wolframite-type scandium orthotantalate (P2/c) by PBEsol -> average of the 8 shortest interatomic distances from the Sc site 2.381 Å